{"formula": "amorphous-phase InGaZnO₄", "case": "12 O atoms (those within 4 Å of the defect) at an O vacancy (charge 0; the missing O was bonded to 1 In, 1 Ga and 2 Zn; nearest metals In at 1.7 Å, Zn at 1.9 Å, Zn at 2.1 Å, Ga at 2.6 Å and In at 3.3 Å)", "xc": "DFT (r2SCAN)", "remark": "not checked against measurements; a learned potential made the glass", "mean O 1s binding energy shift in the initial-state approximation, relative to the same atoms without the defect [eV]": 0.04}